First-principles data

LaH2(111) deposited on CaMg2Sb2(0001) was studied in r²SCAN+rVV10, where its shortest interfacial contact distance equals 2.02 angstrom and its interface dipole (ID) equals -0.27 eV.
W2C(010) deposited on AlN(10-10) was studied in r²SCAN+rVV10, where its shortest interfacial contact distance equals 1.94 angstrom and its interface dipole (ID) equals 1.14 eV.
Within r²SCAN+rVV10 with HSE06 band edges, F-43m CdSe(110) on Cmcm BaCu4S3(010) is found to have a valence-band offset (film minus the substrate) of -1.23 eV and a conduction-band offset (film minus the substrate) of -0.71 eV.
Within r²SCAN+rVV10 with HSE06 band edges, a LaB6(111)/CaMg2As2(0001) stack (remark: this method failed a lab check: a barrier's change between two metals on one substrate) is found to have a Schottky barrier height for electrons of 1.11 eV and a Schottky barrier height for holes of 0.74 eV.
In in place of Si at the interface of C49-TiSi2(021) on Si(110) (1.19×10¹⁴ per cm²) was studied in HSE (remark: the contact is strongly strained; the reference site may not be converged; a lone dopant may differ; an idealized interface; the same calculation in r2SCAN failed its lab check), where its E(impurity at interface) − E(impurity in bulk Si) equals -1.72 eV, its segregation energy referenced to the C49-TiSi2 interior (negative favours the interface) equals -1.16 eV and its impurity energy difference between bulk C49-TiSi2 and bulk Si, E(C49-TiSi2) − E(Si) equals -0.56 eV.
Within r²SCAN+rVV10 with HSE06 band edges, I4/mmm Sr4P2O(101) on P-3m1 SrMg2Sb2(0001) is found to have a valence-band offset (film minus the substrate) of -0.86 eV and a conduction-band offset (film minus the substrate) of -0.25 eV.
a FeRh(100)/PtGeSe(010) stack was studied in r²SCAN+rVV10 with HSE06 band edges (remark: this method failed a lab check: a barrier's change between two metals on one substrate), where its Schottky barrier height for electrons equals 0.34 eV and its Schottky barrier height for holes equals 0.55 eV.
Within r²SCAN+rVV10, R-3m CuAlO2(01-12) on P63/mmc BN(0001) is found to have a W_sep of 0.41 J/m^2, a shortest interfacial contact distance of 2.89 angstrom and an interface dipole (ID) of 0.34 eV.
Within r²SCAN, Hf2Ni on InGaP2(001) is found to have an interface energy per unit area of -0.51 J/m^2.
Within r²SCAN+rVV10 with HSE06 band edges, 1L-HfS2/1L-MoSSe is found to have a conduction-band offset (top layer minus the bottom layer) of -1.193 eV.
Ba0.5Sr0.5TiO3/PbSn0.5Ti0.5O3 on SrTiO3(001) was studied in a dielectric-dependent hybrid with spin–orbit coupling, where its valence-band offset (first layer minus the second layer) equals -0.611 eV, its theoretical energy gap of the first layer equals 3.300 eV and its theoretical energy gap of the second layer equals 3.077 eV.
Within r²SCAN, Ta3B4 deposited on CdZnTe2(001) is found to have an interface energy per unit area of 1.49 J/m^2.